Calculated properties

| Formula | Symmetry | Case | Theory | Remark | Result |
|---|---|---|---|---|---|
| m-HfO2 | - | carbon-lithium pair (C_O–Li_i) | hybrid DFT (HSE06) | C_O–Li_i(+5) may not be converged | complex binding energy (C_O⁺⁴ + Li_i⁺¹ → (C_O–Li_i)⁺⁵, isolated defects minus complex) -0.46 eV |
| calcite-type ZnCO3 | - | oxygen interstitial (O_i), growth conditions giving the lowest defect formation energy | r2SCAN with HSE06 band edges | - | formation energy at the VBM for charge state +2 3.88 eV; formation energy at the VBM for charge state +1 3.44 eV; formation energy at the VBM for charge state 0 4.13 eV; formation energy at the VBM for charge state -1 6.77 eV; formation energy at the VBM for charge state -2 9.61 eV |
| ZrTiS4 | C2/m | - | hybrid DFT (HSE06) | - | calculated monolayer band gap 1.25 eV |
| Ba4MgSi2N6 | Fddd, No. 70 | magnesium monovacancy (V_Mg) | r2SCAN with HSE06 band edges | - | PL FWHM (300 K, electron capture, initial charge -1) 0.38 eV |
| thortveitite-type In2Si2O7 | - | silicon interstitial (Si_i), growth conditions giving the lowest defect formation energy | r2SCAN with HSE06 band edges | further charges may be stable | defect formation energy at mid-gap 3.14 eV |
| LiTlNd2Mo4O16 | C2/c, No. 15 | substitutional zirconium impurity at the neodymium site (Zr_Nd) | r2SCAN with HSE06 band edges | further charges may be stable; 4f levels left out | (0/+1) thermodynamic transition level above the valence band edge 2.98 eV; (0/+1) thermodynamic transition level below the conduction band edge 0.83 eV |
| barite-type BaSeO4(100) surface | - | top layer O, then Ba, from the bulk band edges | DFT (r2SCAN) | - | E_vac − E_CBM 1.37 eV |
| TlSnBr2F | P21/m, No. 11 | - | hybrid DFT (HSE06) | - | calculated monolayer band gap 3.54 eV |
| MgHg3S4 | P-43m, No. 215 | sulfur monovacancy (V_S) | DD-RSH-CAM | - | (0/+2) thermodynamic transition level above the valence band edge 1.44 eV; (0/+2) thermodynamic transition level below the conduction band edge 0.27 eV |
| orthorhombic MnCoSi | Pnma, No. 62 | dilute substitutional boron impurity at the silicon site (B_Si) | DFT (r2SCAN) | - | E_sol at the solubility limit 0.95 eV; solute-induced volume change -7.9 Å³ per solute atom; solute magnetic moment -0.2 μ_B |
| Ba2Cu3P4(110) surface | Ibam, No. 72 | top layer P, then Ba | DFT (r2SCAN) | - | Δz of surface P (positive away from the slab center) -0.20 Å |
| diamond-cubic Ge | - | bismuth-fluorine pair (Bi_Ge–F_i) | hybrid DFT (HSE06) | shallow levels aren't counted | charge state stable across the entire band gap 0 e |
| α-GaN | - | arsenic-tin pair (As_N–Sn_Ga) | hybrid DFT (HSE06) | - | complex binding energy (EF at the VBM, isolated defects minus complex) -0.53 eV; complex binding energy (EF at midgap, isolated defects minus complex) -0.13 eV; complex binding energy (EF at the CBM, isolated defects minus complex) -0.13 eV; complex binding energy (neutral defects, isolated defects minus complex) -0.13 eV |
| LuNi0.5V0.5O3 | Pnma, No. 62 | statistically disordered mixed crystal | r2SCAN+U | - | ΔHf -2.96 eV atom⁻¹ |
| Li4InAsO6 | C2, No. 5 | substitutional tin impurity at the indium site (Sn_In) | DD-RSH-CAM | - | (-1/+1) thermodynamic transition level above the valence band edge 5.49 eV; (-1/+1) thermodynamic transition level below the conduction band edge 1.24 eV |
| Lu3ScO6 | R-3, No. 148 | interstitial hydrogen atom (H_i) | DD-RSH-CAM | - | (-1/+1) thermodynamic transition level above the valence band edge 4.75 eV; (-1/+1) thermodynamic transition level below the conduction band edge 2.56 eV |